Calculated properties

We ran r2SCAN+rVV10 on a gain peak (mostly the antisymmetric deformation of CH3 bonded to C) in the infrared difference spectrum (after less before, reacting groups only, field normal to the surface, 20 cm-1 line width) of the step Si-H* + Ir(acac)3 → Si-Ir(acac)2* + Hacac on Si(100)-(2×1), with one H on each dimer atom (1.2 nm² cell) (remark: not checked against measurements; the product may have lower forms) and found that its height-matched single-line IR intensity gained per simulation cell is 25 km/mol.
When the SiHI2/WSi2(112) adsorption system (tetragonal phase, Si-terminated, 14.5 Si/nm² preadsorbed) (1.24 nm² cell) is calculated with rev-vdW-DF2 (remark: this method missed its lab check on clean surfaces; an adsorbed state may be short-lived; the search may have missed a lower arrangement of the layer), the formation energy (gas-phase references: HI, SiH4, H2) is -2.72 eV and the adsorption energy penalty vs. the clean surface (positive = weaker binding) is -0.02 eV.
When grain-boundary diffusion of Zn along the Σ11 (113)[1-10] symmetric tilt boundary of fcc Rh is calculated with r²SCAN (remark: this method missed its lab check), the segregation energy, E_seg, with respect to the most stable bulk site in Rh (negative for attraction) is -0.13 eV.
We ran rev-vdW-DF2 on Ir(CH2CHCH2)(CO)3 on the (111) surface of iridium precovered with 5.6 CO species per nm² (1.61 nm² cell) (remark: this method missed its lab check on clean surfaces; a bond is so stretched that an adsorbate may be little more than its pieces; a ligand is bound by another atom than usual; an adsorbed state may be short-lived) and found that its adsorption energy (negative values indicate binding) is -3.25 eV.
We ran r2SCAN+rVV10//rev-vdW-DF2 on the reaction MoBr4* → MoBr3* + Br* on Si-terminated tetragonal MoSi2(112) precovered with 6.5 Br per nm² (1.24 nm² cell) (remark: the same calculation in rev-vdW-DF2 missed its lab check on clean surfaces' barriers; the layer has a lower arrangement that the search missed; the saddle has no imaginary mode on a rigid slab; the surface itself rearranges; the layer rearranges into a higher form than its reference, and a lower one may exist; getting through the layer probably has a higher barrier; it binds differently on the clean surface) and found that its change in apparent activation energy relative to the clean surface, both measured from the gas phase is 4.46 eV.
When an In atom (with a share of the trapped electrons; neighbours O at 2.13, 2.15, 2.18 and 2.20 Å; nearest metal In at 2.81 Å; 4.08 Å from the defect) at interstitial H (charge -1; as a hydroxyl; nearest metals In at 2.4 Å, In at 2.5 Å, In at 2.6 Å, Zn at 2.6 Å and In at 2.9 Å) in a-InZnO (In:Zn = 2:1) is calculated with HSE06 on r2SCAN geometries (remark: such values missed their lab check, which had only other elements; a learned potential made the glass; the structure isn't a minimum in HSE06; it may ionize in a larger cell; metals trap two of the electrons, and in HSE06 such forms are almost never as stable as charge +1; includes a lasting rearrangement of the glass), the nuclear quadrupole interaction constant C_Q(¹¹⁵In) is 212 MHz and the quadrupole asymmetry parameter η is 0.33.
We ran RPBE//r2SCAN+rVV10 on the etch step (*Ge)(*GeH)GeCl2 + HCl(g) → (*Ge)GeCl3 + *GeH2 (HCl breaking the Ge-Ge chain bond; once the site has reacted with 1 HCl) on slab of Ge(110) whose top-layer atoms are each capped with one H (1.36 nm² cell) (remark: not checked against measurements; other bonds change too) and found that its reaction energy from separated reactants to product is 0.07 eV.
We ran DD-r2SCAN on a nearest-neighbor C_Si–C_Si pair in α-quartz silica (in its lowest form at each charge) (remark: the supercell may bias an open shell's anisotropy; not checked against measurements) and found that its linear strain dependence of the formation energy under in-plane biaxial tension on (001), defect charge +1, Fermi level pinned at the valence band edge is 134 meV/%, its dE_f/dε for uniaxial stress ∥ [100] (ε > 0 in tension, q = +1, EF = E_VBM, min. over orientations) is 18 meV/% and its formation energy change per unit tensile strain under [100] uniaxial stress, highest value over orientations, q = +1, EF at the valence band maximum is 90 meV/%.
When the transition state of the gas-phase ligand exchange Ni(tmeda)Cl2 + SiH2I2 → Ni(tmeda)ClI + SiH2ClI (triplet path; tmeda: tetramethylethylenediamine) is calculated with ωB97X-D3(BJ), the abs(ν_imag) is 96 1/cm, the Σq_Hirshfeld (atoms of reactant 1) is 0.18 e and the total spin population on the atoms of the first reactant is 1.93.
We ran r²SCAN on Cl replacing Si at the coincidence heterointerface of the tetragonal polymorph of MoSi2, (110) face, and the N-terminated (0001) face of WC-prototype TaN (substituting for Si 0.6 Å from the interface plane, one solute atom per 0.71 nm², matched at 4:9 surface cells, rotated by 0.1°, TaN strained by 2.8% and 2.5%) (remark: not checked against measurements; an idealized interface, with no sites tried inside the TaN) and found that its E_seg vs. substitutional solute in bulk MoSi2 (E_seg < 0: segregation favored) is -1.96 eV.
When wurtzite-structure GaN containing 8.33 at.% magnesium and 8.33 at.% germanium relative to total cations (stress-free, one quasi-random Ga40Mg4Ge4N48 cell, uniform polarization reversal through the layered hexagonal structure) is calculated with r2SCAN+rVV10, the mean anion–cation relative displacement is 1.272 Å and the average effective charge carried by an anion during switching is -2.98 e.
When S_O near the a-HfO2/monolayer MoS2 interface (6.0 Å into the amorphous HfO2 from interface 1, at a site bonded to 3 Hf) is calculated with HISS (remark: one site in one model; a metastable level in HSE06; the same calculation in HSE06 missed its lab check), the energy separation from the monolayer MoS2 VBM up to the (+2/+1) transition level is 1.78 eV and the energy separation from the monolayer MoS2 VBM up to the (+1/0) transition level is 0.53 eV.
When F⁻-mediated splitting of Si(GeH3)(SiH3)(OH)-GeH3 (SiGe model cluster) at its Si–Ge bond under aqueous conditions (3 further explicit waters, etchant at 1 mol/L, associative path) is calculated with PBE0-D3(BJ)/SMD//B3LYP-D4 (remark: this method missed its lab check; the vibrations don't confirm a saddle), the Gibbs free energy of the first transition state (Si-F bond formation) relative to the separated reactants at 25 °C is 45.3 kJ/mol.
We ran RPBE//r2SCAN+rVV10 on the etch step *Ga + *NH2 + HF(g) + NH3(g) → *Ga-F + NH3(g) + NH3(g) (HF turning NH2 into NH3, with NH3 as the proton's relay) on slab of GaN(10-10) with one NH2 adsorbed at each top-layer Ga site and one H at each top-layer N site (0.99 nm² cell) (remark: not checked against measurements; a barrierless path may exist; a higher saddle may lie on the way; the saddle covers only a later part of the step) and found that its activation energy relative to the start of the reaction path is 0.61 eV, its E(TS) − E(separated reactants) is -0.13 eV and its effective barrier (largest energy rise from an earlier to a later state along the pathway, including desorption) is 0.63 eV.
We ran r2SCAN on r2SCAN+rVV10 geometries on a Hf atom (bonded to 4 O, and to 3 O of the surface) of intact adsorbed Hf(OiPr)4 on amorphous Al2O3 with 7.2 OH groups/nm² (coverage 0.45 per nm²) (remark: one small patch, and a learned potential made the glass; the surface is metastable, as it has a lower form) and found that its ground-state Bader charge of Hf is 2.64 e, its Bader atomic charge q(Hf) in the core-hole final state, hole charge counted is 2.77 e and its Bader electrons gained by the adsorbate upon core-hole creation (overestimates the charge transfer) is 0.19.
When the recoil ejection of HfF3 from the surface of fluorinated monoclinic HfO2(001), with 7.6 bridging F per nm², then modified (O replaced by 2 F: 0.9 per nm²) (kick along the outward normal to the group HfF3 as a whole with ligands that it shared with its neighbours, which has 4 Hf-O and 3 F-Hf bonds to the surface and whose Hf lies 2.30 Å below the highest atom, 1.06 nm² cell at 0 K) is calculated with r2SCAN molecular dynamics (remark: not checked against measurements), the estimated outward kinetic energy of the ejected HfF3O after a recoil of 24.61 eV is 1.86 eV.
When an isolated [10-10] nanowire with a diameter of 1.66 nm, made of hexagonal molybdenum phosphide (MoP) in P-6m2, #187 (84 atoms per repeat, as Mo42P42) is calculated with PBEsol on rescaled r2SCAN geometries (remark: not checked against measurements), the energy per atom relative to the bulk crystal at 0 K is 0.583 eV per atom and the excess energy normalized by the nominal surface area at 0 K is 2.73 J/m².
When Si substituting for Co at the coincidence interface of Si-terminated CoSi2(111) with Ta-terminated WC-type TaN(0001) (one antisite atom per 0.86 nm², matched at 7:12 surface cells, rotated by 10.9°, TaN strained by -2.2% and -2.2%) is calculated with RPBE (remark: the same calculation in r2SCAN missed its lab check; an idealized interface, with no sites tried inside the TaN; the conductor would break within itself first), the Rice–Wang ΔW_sep per antisite atom (TaN fracture surface, < 0 embrittling) is -0.40 eV.
When an O vacancy with added 2 H near the interface of orthorhombic Hf0.5Zr0.5O2(100) on amorphous SiO2 (5.7 Å into the amorphous SiO2 from interface 1) is calculated with HSE (remark: one site in one model; the passivant doesn't stay bonded at the defect), the total spin magnetisation in charge state +4 is 0.00 μ_B.
We ran r2SCAN with a full core hole on a random O atom in amorphous In-Ga-Zn oxide (In:Ga:Zn = 1:4:1) (defect-free) (remark: such values missed their lab check; a learned potential made the glass) and found that its O K-edge absorption centroid (528–548 eV, 1 eV broadening, calibrated to the measured ZnO peak, maximum over 64 sites) is 539.39 eV, its 1σ spread of the O K-edge absorption centroid over 64 sites is 0.23 eV, its mean O K-edge absorption centroid energy of the 12 O atoms bonded to 2 Ga and 1 Zn (window 528–548 eV, broadening 1 eV, energy scale calibrated to the measured peak of ZnO) is 538.72 eV, its site-averaged O K-edge XANES centroid for O coordinated by 3 Ga (14 sites, range 528–548 eV, broadening 1 eV, aligned to the experimental ZnO peak) is 538.88 eV, its mean O K-edge absorption centroid energy of the 3 O atoms bonded to 3 Ga and 1 Zn (window 528–548 eV, broadening 1 eV, energy scale calibrated to the measured peak of ZnO) is 538.74 eV and its mean O K-edge absorption centroid energy of the 15 O atoms bonded to 1 In and 2 Ga (window 528–548 eV, broadening 1 eV, energy scale calibrated to the measured peak of ZnO) is 538.66 eV.
We ran rev-vdW-DF2 on CH3CH2I* → CH3CHI* + H* on Ru(0001) with 3.1 Me-amd per nm² (1.59 nm² cell, Me-amd: N,N'-dimethylacetamidinate) (remark: not checked against measurements) and found that its reaction energy for separately adsorbed reactants and products is 1.41 eV.
When a Cu_Si center in 3C-silicon carbide (charge -1, 2 unpaired electrons, no free-carrier scattering, 1e20 defects/cm³, 300 K, relaxation-time approximation) is calculated with PBEsol (partly with r2SCAN force constants) + T-matrix and Boltzmann transport (remark: the same calculation in r2SCAN missed its lab check on dopants that give free carriers; the defect's scattering is probably a little low; leaves out scattering by the defect's spin or reorientation; may not be converged in the phonon mesh; rough, as its electronic state depends on the k-points; sensitive to a small gap between the defect's levels), the phonon frequency at 50% cumulative lattice thermal conductivity is 7.6 THz and the phonon mean free path at 50% cumulative thermal conductivity is 46 nm.
When a 5-atom Au cluster on W(110), with half a layer of O in threefold hollows (2×1) (lowest heaped or upright form) is calculated with r2SCAN+rVV10, the shortest Au-Au distance in the cluster is 2.64 Å, the shortest interatomic distance to W in the surface is 2.72 Å, the Bader net charge on the supported cluster (positive = electron-deficient) is -1.10 e, the ms of the cluster (Hirshfeld, net) is 0.0 μ_B and the E_adh (vs. isolated cluster at its as-adsorbed geometry, positive if bound) is 8.07 eV.
We ran DD-PBE0 on HSE06 geometries on a nearest-neighbor Hf_Y–F_O pair in cubic yttrium oxide in Ia-3, #206 (charge -1, spin 1/2, on the Y site with 6 O at a mean 2.28 Å, about C1 symmetry, nucleus: Y with 6 O at 2.24 to 2.39 Å, 3.77 Å from the atom with the most spin) (remark: hardly checked against measurements for such a metal; the orbital term is left out, and may be large; the isotropic part lacks core polarization) and found that its isotropic HFCC of ⁸⁹Y is -27.1 MHz and its axial component b of the ⁸⁹Y hyperfine tensor (where A∥ = a + 2b) is -3.08 MHz.
When an O atom (bonded to 3 In and 1 Ga; 3.94 Å from the defect) at interstitial H (charge +1; as a hydroxyl; nearest metals Ga at 2.3 Å, In at 2.7 Å, Ga at 3.1 Å, In at 3.3 Å and Ga at 3.3 Å) in a-InGaO (In:Ga = 1:2) is calculated with HSE06 on r2SCAN geometries (remark: such values missed their lab check; a learned potential made the glass), the electric quadrupole coupling constant C_Q of the O-17 nucleus is 3.70 MHz.
When Al_Zr near the a-ZrO2/a-Al2O3 interface (0.7 Å into the amorphous ZrO2 from interface 1, at a site bonded to 7 O, Fermi level at the VBM of amorphous ZrO2, against fcc Al and hcp Zr) is calculated with r²SCAN (remark: one site in one model; not converged with the cell's size; not checked against measurements), the ΔEf, charge state 0 is 3.53 eV.
When an O vacancy with 2 N in place of 2 O beside it near the interface of amorphous SiO2 on amorphous InGaZnO4 (model 2) (6.6 Å into the amorphous InGaZnO4 from interface 1) is calculated with r²SCAN (remark: one site in one model; one charge is only metastable; the glass itself may hold the carrier; involves a charge at which two N have bonded as N2 or its anion; includes a wider rearrangement of the stack; an unsure charge correction; the same calculation in HSE06 missed its lab check), the defect level (+6/+5) above EV of a-InGaZnO4 is 2.34 eV.
When ZnO (P63mc) with Mo on 6.25% of the Zn sites (2.6×10²¹ cm⁻³) (periodic array of neutral dopants, at the undoped r2SCAN lattice, site symmetry m, no spin-orbit coupling) is calculated with HSE06 on r2SCAN geometries (remark: this method missed its lab check; another form is close in energy, and other methods may prefer it), the m*_opt ∥ c (undoped host, rigid bands, same n) is 0.538 m_e and the rigid-band optical mass m*_opt perpendicular to c of the undoped crystal at matched electron density is 0.557 m_e.
When N hopping along the coincidence-site interface of Rh(111) with Si-terminated cubic 3C-SiC(111) (matched at 4:3 surface cells, rotated by 30°, SiC strained by 0.7% and 0.7%) is calculated with RPBE (remark: the same calculation in r2SCAN missed its lab check; an idealized interface), the segregation energy, E_seg, with respect to the most stable bulk site in Rh (negative for attraction) is -0.94 eV.
We ran HSE06 ΔSCF on r2SCAN+rVV10 geometries on a Si atom (in C3H9Si; bonded to 3 C, and to O of the surface) of reacted SiMe3Cl (split into C3H9Si (on O) and Cl (on La)) on bare hexagonal La2O3(0001) surface (coverage 0.83 per nm²) (remark: not checked against measurements; other products may be lower; a little less sure, as it converged slowly) and found that its ΔBE(Si 2p3/2) vs. Si bonded to 3 C and 1 Cl in Me3SiCl(g) is -1.39 eV.
We ran r2SCAN+rVV10 on the reaction Ge-Ge + H2S → Ge-SH + H-Ge of one molecule with one Ge-Ge bond in a-GeSe (at one 2.5 Å bond picked for a low product and as typical, with the attacked Ge bonded to 3 Se and 1 Ge, and the leaving Ge to 4 Ge at angles of 82°, 107° and 112° to the bond, at the transition state) (remark: a learned potential made the glass) and found that its imaginary-mode wavenumber with the rest of the host held rigid is 225 1/cm, its r(Ge_attacked···Ge_leaving) is 3.17 Å, its distance between the attacked Ge and the S of the molecule is 2.32 Å, its distance between the S of the molecule and the transferred H is 1.38 Å and its interatomic distance between the departing Ge and the migrating H is 2.31 Å.
We ran B3LYP-D4/C-PCM on the first saddle point on the reaction path for Ge–O bond rupture by H3PO4 in water-solvated Ge(OGeH3)2(OH)-OGeH3 (cluster model for GeO2) (3 further explicit waters, etchant at 1 mol/L, associative path; at this point: Ge-O forms) and found that its length of the Ge–O bond to the leaving group is 1.799 Å, its magnitude of the unstable-mode frequency is 65 1/cm, its interatomic distance r(Ge-O) for the developing bond is 2.426 Å and its entering group–reaction centre–leaving group angle is 81 degrees.